monoclinic HfTi₂Ni₂Si₃ (space group Pm) was studied in vdW-DF, where its density of states within about 0.2 eV of the Fermi level equals 0.977 states/eV per atom.